Calculated properties

When cubic Sr7LaBi6Br2 (Fm-3m) is calculated with r2SCAN+rVV10, from the optical spectrum, the Drude plasma energy ħω_p is 2.26 eV.
When monoclinic PbSiF6 (C2/c) is calculated with a fit to the RPA's screening (on r2SCAN's bands), the screening parameter μ is 1.41 Å⁻¹.